Compound  Symmetry  Theory  Result
PaS4I  P21/m  r2SCAN+rVV10  theoretical minimum vertical gap between the valence and conduction bands 1.18 eV; theoretical band gap including spin-orbit coupling 0.95 eV
LuGaO3  P63cm  r2SCAN shifted to the HSE06 gap  photon energy hν at the 1 per micron onset of direct absorption 4.72 eV; theoretical excess of the optical onset over the energy gap 0.10 eV; photon energy hν at the 10 per micron onset of direct absorption 5.80 eV; direct absorption coefficient at 589 nm 0.00 per μm; maximum theoretical PV efficiency for a 0.5-micrometer-thick absorber (direct absorption only) 0.0 %
LiInSi2O6  C2/c  r²SCAN  formation energy -2.66 eV/atom
Pu4Sb2AsN2  C2/m  r²SCAN  ħω_p 0.94 eV; Fermi-surface rms average of vF 1.16 ×10⁵ m/s; ρλ 69.5 ×10⁻¹⁶ Ω m²; min. plasma freq. 0.32 eV; ωp,max 1.38 eV; product of bulk resistivity and mean free path (ρ0λ) along the optimal axis 33.0 ×10⁻¹⁶ Ω m²
SrAg7Al5  Imm2  r²SCAN  formation energy -0.17 eV/atom
EuTi(PO4)2  C2  r²SCAN  minimum P–O interatomic distance 1.52 Å; minimum Ti–O interatomic distance 1.89 Å; minimum Eu–O interatomic distance 2.51 Å
SrTa4S8  C2/m  r²SCAN  theoretical band gap Eg 0.07 eV
Tl2HgI2F2  C2/m  HSE06  theoretical minimum vertical gap between the valence and conduction bands 2.91 eV; theoretical band gap including spin-orbit coupling 2.27 eV; theoretical minimum direct band gap with spin-orbit coupling 2.79 eV
SrRuIrSn2 intermetallic  P4/nmm  r²SCAN  ħω_p 3.77 eV; Fermi-surface rms average of vF 4.38 ×10⁵ m/s; ρλ 16.7 ×10⁻¹⁶ Ω m²; min. plasma freq. 2.40 eV; ωp,max 4.29 eV; product of bulk resistivity and mean free path (ρ0λ) along the optimal axis 13.1 ×10⁻¹⁶ Ω m²
MgVP2O7  C2  r2SCAN+U  elastic constant C44 109 GPa; elastic constant C55 78.8 GPa; elastic constant C66 54.0 GPa; elastic constant C15 -0.6 GPa; elastic constant C25 28.5 GPa; elastic constant C35 11.3 GPa
MgTe (magnesium telluride)  Pmmn  r2SCAN+rVV10  electron effective mass along b 0.20 m0; electron mass parallel to the a-axis 0.25 m0; electron effective mass me* along the c direction 0.31 m0
Ba3Th2ZrAs6 (barium thorium zirconium arsenide)  C2/m  r2SCAN + SOC  SOC-induced split-off energy of the valence band 0.28 eV; valence-band spin splitting 0.00 meV; valence-band spin-splitting coefficient α 0.00 eV Å; magnitude of the conduction-band spin splitting 0.00 meV; SOC-induced spin-splitting parameter α (conduction band) 0.00 eV Å
Rb2LiTiCl6 (rubidium lithium titanium chloride)  C2/m  r2SCAN+U+rVV10  E(VB) − E(VB−1) in the spin channel of the valence-band maximum 1.55 eV
AuBi intermetallic  P63/mmc  r2SCAN+rVV10  DOS(EF) 0.41 per eV per atom
ordered Cs1.5K0.5AuBi  Pm  HSE06  theoretical minimum vertical gap between the valence and conduction bands 1.34 eV; theoretical band gap including spin-orbit coupling 1.29 eV; theoretical minimum direct band gap with spin-orbit coupling 1.37 eV
AgMn2InSe4 (silver manganese indium selenide)  I-42m  r2SCAN+rVV10  me* (DOS) 0.24 m0; conduction-band effective DOS at room temperature 3e+18 cm⁻³; energy difference from the first conduction band to the next with the same spin 1.00 eV; effective hole mass 2.9 m0; mdh* 4.7 m0; effective density of states in the valence band at room temperature 2.6e+20 cm⁻³
Zr3AlGe5 (zirconium aluminum germanide)  Amm2  r²SCAN  ⟨q_Bader⟩(Zr) 1.39 e; ⟨q_Bader⟩(Al) 0.70 e; ⟨q_Bader⟩(Ge) -0.98 e
Ba2Ni2Sn2N (barium nickel tin nitride)  C2/m  r²SCAN  shear modulus μ 22.5 GPa; Young's modulus E 58.2 GPa; Poisson's coefficient ν 0.30; ρ_calc 6.24 g/cm³; bulk modulus 44.6 GPa; universal elastic anisotropy index 0.73
TiCuSn2 intermetallic  P4/nmm  r²SCAN  elastic constant C11 153 GPa; elastic constant C12 81.4 GPa; elastic constant C13 71.5 GPa; elastic constant C33 140 GPa; elastic constant C44 34.0 GPa; elastic constant C66 57.0 GPa
Sc2Rh3Pt3 intermetallic  Pmmm  r²SCAN  interband ε2 at 3 eV 25; interband ε2 at 5 eV 8.7
Sr2MgPt7P3 (strontium magnesium platinum phosphide)  I-4m2  r²SCAN  mean atomic volume 17.5 Å³ per atom
La2NiIr3As4 (lanthanum nickel iridium arsenide)  P-4m2  r²SCAN  magnitude of the spin contribution to the nickel magnetic moment in the presence of SOC 0.64 μ_B
Y3Si4 (yttrium silicide)  Cmcm  r²SCAN  mean atomic volume 20.6 Å³ per atom
BaRhBi2 intermetallic  Cmcm  r2SCAN+rVV10  spectral extent of optical hyperbolicity 0.00 eV; mean imaginary part of the interband dielectric function from 800 to 2500 nm 27